Computed values

Task: estimate the MACE-MPA-0 (machine-learned potential) result for CsPbTlCl6 [P312] (+1% biaxial strain in the (11-20) plane).
Answer: energy relative to the unstrained cell 0.392 meV/atom and mean in-plane stress, positive in tension 0.154 GPa

Q: What does MACE-MPA-0 (machine-learned potential) give for TaRuCo [P6₃/mmc] (+1.5% strain applied along the [0001] axis)?
A: The energy relative to the unstrained cell is 3.407 meV/atom and the uniaxial stress, positive in tension is 5.090 GPa.

Q: What does MACE-MPA-0 (machine-learned potential) give for rutile GeO2 [P42/mnm] (+1.5% shear strain between [001] and [100])?
A: The energy relative to the unstrained cell is 0.946 meV/atom and the shear stress is 2.076 GPa.

Task: estimate the DFT (PBEsol) result for KInCl₃ [R3] (biaxially strained by +1% in the (0001) plane).
Answer: energy relative to the unstrained cell 0.449 meV/atom and mean in-plane stress, positive in tension 0.233 GPa

Task: estimate the r2SCAN meta-GGA result for rock-salt PbSe [Fm-3m] (-1.2% uniaxial strain along [111]).
Answer: energy relative to the unstrained cell 0.645 meV/atom and uniaxial stress, positive in tension -0.577 GPa

Task: estimate the DFT-LDA result for BSe [R3̄m] (biaxially strained by +2% in the (0001) plane).
Answer: energy relative to the unstrained cell 10.50 meV/atom and mean in-plane stress, positive in tension 5.313 GPa

Task: estimate the DFT (PBEsol) result for NaYRuH₆ [F4̄3m] ((111) biaxial strain, ε∥ = -2.4%, ε⊥ = 0).
Answer: energy relative to the unstrained cell 6.149 meV/atom and mean in-plane stress, positive in tension -4.677 GPa

Task: estimate the PET-MAD-S 1.6 (machine-learned potential) result for Zr₂CoSi₂ [C2/m] (under uniaxial strain of +1.6% in the [010] direction, other dimensions fixed).
Answer: energy relative to the unstrained cell 2.796 meV/atom and uniaxial stress, positive in tension 3.465 GPa

Task: estimate the N12 result for ordered Cd₀.₇₅Hg₀.₂₅S₀.₅Te₀.₅ [P3m1] (-1% strain applied along the [0001] axis).
Answer: energy relative to the unstrained cell 0.694 meV/atom and uniaxial stress, positive in tension -0.612 GPa

Task: estimate the PET-OMat-S (machine-learned potential) result for anti-rutile Ti₂N (-0.75% strain applied along the [110] axis).
Answer: energy relative to the unstrained cell 0.776 meV/atom and uniaxial stress, positive in tension -2.786 GPa

Task: estimate the Tersoff (force field) result for GeSi3 [R3m] (+1.6% biaxial strain in the (0001) plane, other dimensions held).
Answer: energy relative to the unstrained cell 7.330 meV/atom and mean in-plane stress, positive in tension 3.439 GPa

Task: estimate the SevenNet-l3i5 (machine-learned potential) result for Pb₂Ti₃O₈ [C2/m] (biaxially strained by +0.5% in the (010) plane).
Answer: energy relative to the unstrained cell 0.271 meV/atom and mean in-plane stress, positive in tension 0.606 GPa

Q: What does optPBE-vdW give for ordered Ga₀.₅Al₀.₅As [P3m1] (biaxially strained by +1% in the (0001) plane)?
A: The energy relative to the unstrained cell is 2.071 meV/atom and the mean in-plane stress, positive in tension is 1.438 GPa.

Q: What does MACE-MPA-0+D3(BJ) (machine-learned potential) give for In2AlBAs4 [Amm2] (+0.75% biaxial strain in the (001) plane)?
A: The energy relative to the unstrained cell is 0.580 meV/atom and the mean in-plane stress, positive in tension is 0.537 GPa.

Task: estimate the PET-OMat-S (machine-learned potential) result for L12 Fe₃Ga ([001]–[110] shear strain: +4.5%).
Answer: energy relative to the unstrained cell 8.513 meV/atom and shear stress 4.981 GPa

Q: What does r²SCAN+D3(BJ) give for Mo3SSe4Te [Cm] (-3.6% biaxial strain in the (100) plane) (remark: doubtful: two programs disagree under rVV10)?
A: The energy relative to the unstrained cell is 22.87 meV/atom.

Q: What does DFT (PBEsol) give for Ca₂V₂O₇ [P1̄] (+3% strain applied along the [010] axis)?
A: The energy relative to the unstrained cell is 4.022 meV/atom and the uniaxial stress, positive in tension is 3.294 GPa.

Q: What does PET-MAD-S 1.6 (machine-learned potential) give for ordered Cd₀.₂₅Zn₀.₇₅S [Amm2] (biaxially strained by +0.8% in the (001) plane)?
A: The energy relative to the unstrained cell is 0.623 meV/atom and the mean in-plane stress, positive in tension is 0.591 GPa.

Task: estimate the r2SCAN meta-GGA result for Al3P2As [Imm2] (+1.6% biaxial strain in the (001) plane, other dimensions held).
Answer: energy relative to the unstrained cell 6.380 meV/atom and mean in-plane stress, positive in tension 2.920 GPa

Task: estimate the Tersoff (force field) result for Ge3Si5 [P-4m2] (+3.6% biaxial strain in the (110) plane).
Answer: energy relative to the unstrained cell 23.85 meV/atom and mean in-plane stress, positive in tension 4.869 GPa

Task: estimate the PET-OMat-S+D3(BJ) (machine-learned potential) result for ordered Sc₀.₅Ga₀.₅N [R3̄m] (-1% strain applied along the [0001] axis).
Answer: energy relative to the unstrained cell 1.104 meV/atom and uniaxial stress, positive in tension -3.461 GPa

Task: estimate the PET-OMAD-S (machine-learned potential) result for Al₂CO [I4̄2d] (-1% strain applied along the [100] axis).
Answer: energy relative to the unstrained cell 0.230 meV/atom and uniaxial stress, positive in tension -0.729 GPa

Q: What does PBEsol+D3(BJ) give for CsZn₄P₃ [P4/mmm] (+1.2% strain applied along the [001] axis)?
A: The energy relative to the unstrained cell is 0.491 meV/atom and the uniaxial stress, positive in tension is 0.624 GPa.

Task: estimate the PET-OMat-S (machine-learned potential) result for ordered In₀.₆Ga₀.₂Al₀.₂N [R3m] (biaxially strained by -1.5% in the (101̄0) plane).
Answer: energy relative to the unstrained cell 5.569 meV/atom and mean in-plane stress, positive in tension -4.234 GPa